{"formula": "the gas-phase protolysis Rh(NH2)2F4 + NH3 → Rh(NH2)3F3 + HF", "xc": "ωB97M-V//ωB97X-D3(BJ)", "Eckart tunneling factor at the highest transition state (100 °C, quartet path)": 1, "Eckart tunneling factor at the highest transition state (200 °C, quartet path)": 1, "Eckart tunneling factor at the highest transition state (300 °C, quartet path)": 1, "Eckart tunneling factor at the highest transition state (400 °C, quartet path)": 1}
{"formula": "vapor-phase protolysis VOCl₃ + HN(CH₃)₂ -> VO(N(CH₃)₂)Cl₂ + HCl", "xc": "ωB97M-V//ωB97X-D3(BJ)", "Eckart tunneling factor at the highest transition state (100 °C)": 1.9, "Eckart tunneling factor at the highest transition state (200 °C)": 1.5, "Eckart tunneling factor at the highest transition state (300 °C)": 1.3, "Eckart tunneling factor at the highest transition state (400 °C)": 1.2}
{"formula": "vapor-phase protolysis AlH(CH₃)₂ + (CH₃)₃CNH₂ -> AlH((CH₃)₃CNH)(CH₃) + CH₄", "xc": "ωB97M-V//ωB97X-D3(BJ)", "Eckart tunneling factor at the highest transition state (100 °C)": 3.4, "Eckart tunneling factor at the highest transition state (200 °C)": 2.2, "Eckart tunneling factor at the highest transition state (300 °C)": 1.7, "Eckart tunneling factor at the highest transition state (400 °C)": 1.5}
{"formula": "gas-phase protolysis Ir(EtCp)(CO)2 + HCl → IrCl(CO)2 + EtCpH", "case": "EtCpH: 1-ethylcyclopentadiene", "xc": "ωB97M-V//ωB97X-D3(BJ)", "Eckart tunneling factor at the highest transition state (100 °C)": 1.9, "Eckart tunneling factor at the highest transition state (200 °C)": 1.5, "Eckart tunneling factor at the highest transition state (300 °C)": 1.3, "Eckart tunneling factor at the highest transition state (400 °C)": 1.2}